PBEsol gives the band of the symmetric C-H stretch of CH2 bonded to C and O (the higher in wavenumber of 2 such; one mode per cell) at the reacting site after the step O-HfCl3* + glycol → O-HfCl2(OCH2CH2OH)* + HCl (earlier: HfCl4 binds at O-H and loses Cl as HCl) on α-cristobalite SiO₂(101) surface with 4.9 single silanol groups per nm² (1.6 nm² surface cell) (remark: another conformer than in r2SCAN+rVV10; the product may have lower forms) an average bond length for the stretching mode of 1.105 angstrom.